First-principles data

a 2-atom W cluster on W(110), with half a layer of O in threefold hollows (2×1) (lowest form found, including any reaction with the surface) was studied in RPBE (remark: the same calculation in r2SCAN+rVV10 missed its lab check; it reacts with the surface, and a lower structure may well be missing), where its energy released per atom when isolated adatoms aggregate into the cluster (positive if exothermic) equals 0.96 eV, its formation energy per atom with respect to bulk metal equals 1.24 eV and its binding energy per atom relative to free atoms (positive = bound) equals 6.41 eV.
thiophene adsorbed on bare Cu(111) (coverage 1.14 per nm², intact) was studied in r2SCAN+rVV10, where its surface deformation energy equals 0.05 eV, its deformation energy of the adsorbate equals 0.02 eV, its ΔE_int of the deformed adsorbate and slab equals -0.90 eV and its nonlocal dispersion component of E_ads equals -0.49 eV.
gaseous Ta(OH)3 (name: trihydroxotantalum) was studied in CCSD(T)//ωB97X-D3(BJ) (remark: not checked against measurements), where its ionisation energy (vertical) equals 6.44 eV and its AIE equals 6.36 eV.
Within LAK on r2SCAN geometries, an O atom (bonded to 3 Ga; 3.49 Å from the defect) at interstitial H (charge -1; as H on metal; nearest metals Ga at 1.6 Å, In at 2.5 Å, Ga at 3.0 Å, Ga at 3.2 Å and Ga at 3.5 Å) in amorphous In-Ga oxide (In:Ga = 1:5) (remark: such values missed their lab check; a learned potential made the glass; usually not the lowest form at this charge) is found to have a nuclear quadrupole coupling constant C_Q of ¹⁷O of 5.54 MHz.
atomic H adsorbed on bare bixbyite Y2O3(111) (coverage 0.52 per nm²) was studied in r2SCAN+rVV10, where its minimum H-O distance between adsorbate H and surface O equals 0.96 Å.
P42/nmc tetragonal HfO₂, Sr on 3.12% of cation sites, compensating O vacancies on 1.56% of O sites (clamped to the polar phase's (111) plane at +2% biaxial strain, in its own lowest orientation, one quasi-random Hf31SrO63 cell) was studied in r2SCAN+rVV10 (remark: this method missed its lab check; the tetragonal cell is distorted, and is tetragonal only on average), where its energy relative to the polar orthorhombic Pca2_1 film equals 21.4 meV per formula unit.
Within HSE06 ΔSCF on r2SCAN+rVV10 geometries, a surface Si atom (bonded to 3 O, and to F of the adsorbate; 1.1 Å below the adsorbate-free surface's top heavy atom) beside reacted F2 (split into FHO (with OH from the slab, with no bond to the surface) and F (on Si)) on alpha-quartz SiO₂(0001) bearing 9.7 geminal silanol groups per square nanometer (coverage 0.70 per nm²) (remark: its lab check passed, but had no case like this; other products may be lower) is found to have a Si 2p3/2 core ionization energy (relative to the vacuum level of the surface with no adsorbate, calibrated using one experimental peak) of 109.23 eV and a Si 2p3/2 core-level shift with respect to the substrate line of 0.50 eV.
Within HSEsol, Cu on Zn's site next to F on O's site in wurtzite ZnO (space group P63mc) (in its lowest form at each charge) (remark: not checked against measurements) is found to have a lowest principal value of the elastic dipole tensor for q = +1, EF = E_VBM (positive = expansive) of 2.2 eV, a second-largest principal value of the elastic dipole tensor Pij at q = +1 with the Fermi level at the valence band edge (positive sign for expansion) of 6.1 eV and a largest principal value of the elastic dipole tensor in charge state +1 with the Fermi level at the VBM (positive for lattice expansion) of 7.5 eV.